DFT results

At the r2SCAN+U level, nickel cobalt iron fluoride (NiCoFeF6) in #102 shows a mean atomic spin moment of nickel including its induced spin density of 2 μ_B, a mean atomic spin moment of cobalt including its induced spin density of 3 μ_B and a mean atomic spin moment of iron including its induced spin density of 4 μ_B.

At the r2SCAN+rVV10 level, Tl2CeU2S6 in C2/m shows an absolute local spin moment on Ce including SOC of 0.98 μ_B, an absolute local spin moment on U including SOC of 2.09 μ_B and a total spin mag. moment incl. SO coupling of 5.74 μB per formula unit.

According to r2SCAN, lithium barium plutonium nitride (LiBaPu2N4) in #63 has an absolute local spin moment on Pu including SOC of 3.16 μ_B, an absolute local spin moment on N including SOC of 0.20 μ_B and a total spin mag. moment incl. SO coupling of 6.69 μB per formula unit.

According to r2SCAN+rVV10, C26H36N4O8Zn in #2 has a formation energy per atom of -0.3 eV per atom.

At the r2SCAN level, Ti4Ru7Sb6 in Im-3m shows an absolute value of the nuclear quadrupole coupling constant of antimony of 2.67 MHz and a highest zero-field quadrupole resonance frequency of the Sb nuclei of 0.802 MHz.

At the r2SCAN+U level, manganese vanadium oxide (MnVO3) in #2 shows a shear modulus G of 67.7 GPa, an elastic modulus of 179 GPa, a Poisson coefficient of 0.32, a mass density of 4.82 g cm⁻³, an incompressibility K of 163 GPa and a universal elastic anisotropy (AU) of 0.44.

According to r2SCAN, tungsten silicide (W2Si) in #140 has a plasma energy ħω_p of 5.51 eV, a r.m.s. Fermi speed of 5.61 ×10⁵ m/s, a ρλ of 9.61 ×10⁻¹⁶ Ω m², a lowest plasma frequency ωp of 4.86 eV, a maximum plasma energy ħω_p of 6.62 eV and a resistivity–mean free path product along the best axis of 6.67 ×10⁻¹⁶ Ω m².

At the r2SCAN level, LaY4Al2 in R-3m shows an aluminum 3p occupation number per atom of 2.3 and an occupied Al 3p band center relative to the Fermi level of -1.60 eV.

At the r2SCAN+U level, sodium lithium vanadium chloride (Na2LiVCl6) in #146 shows a hole effective mass mh* in the (001) plane of 5.2 m_0 and a mh* along c of 19 m_0.

According to r2SCAN, calcium platinum silicide (Ca2Pt5Si2) in #123 has a colour parameter L* of 85, a redness (a*) of -2, a color parameter b* of 5 and a C*ab of 5.

At the HSE06 level, YAg(SeO4)2 in #148 shows a calculated band gap of 4.7 eV.

At the r2SCAN level, YRh3C in Pm-3m shows a formation energy per atom of -0.5 eV per atom.